First-principles data

Within r2SCAN-L, a neutral W-on-Mg antisite in Mg2WPd9 in P4/mmm (48-atom cell) is found to have a density of states within about 0.4 eV of the Fermi level of 0.516 states/eV per atom.